First-principles data

AM05 predicts that Zr substituting for Y in Y2Pt9Sb in P4/mmm (1 in 4) has a mean density of states in a window of roughly ±0.4 eV centred on EF of 0.452 states/eV per atom.